Computed values

Ca2PdGa3 (#8) by DFT (r2SCAN) -> volume 21 Å³/atom
LiBiBr4 (#12) by r²SCAN+D4 -> formation energy -1.1 eV/atom
BaLa2Te3 (#164), (10-13) surface by r²SCAN+rVV10 -> surface energy 0.6 J/m2
CeRhAsN (P4/nmm) by DFT (r2SCAN) -> volume 17 Å³/atom
Pd2Te (#36), (111) surface by DFT (r2SCAN) (remark: perhaps lowered by a distortion) -> surface energy 0.5 J/m2
La36Mo5O66(SO6) (#2) by DFT (r2SCAN) -> net magnetic moment 0.0 μB/atom
Sm3Ru2Ga3 (#63) by DFT (r2SCAN) -> density 8.54 g/cm³, energy above competing phases 0 meV/atom, states at Fermi level 0.47 per eV per atom
Au2(SeO3)2(SeO4) (#36) by r²SCAN+D4 -> net magnetic moment 0.0 μB/atom
Y5Ge4 (Pnma) by revTPSS -> formation energy -1.0 eV/atom
HgBiAs (#156) by r²SCAN+rVV10 -> volume 27 Å³/atom
DyTl3 (Pm-3m) by DFT (r2SCAN) -> bulk modulus 56 GPa
Ni3In2S2 (R-3m), (0001) surface, no spin by DFT (r2SCAN) -> surface energy 0.6 J/m2
SmCu4Ag (#216), (311) surface by DFT (r2SCAN) -> surface energy 1.4 J/m2
Li5Mn6O12 (P1) by r²SCAN+U -> net magnetic moment 0.0 μB/atom
Sr2La2O5 (#64), (110) surface by DFT (r2SCAN) -> surface energy 0.9 J/m2
wolframite-type manganese molybdate (#13) by r²SCAN+U, with HSE06's ε∞ -> highest vibration at Γ, with the longitudinal shift 874 cm⁻¹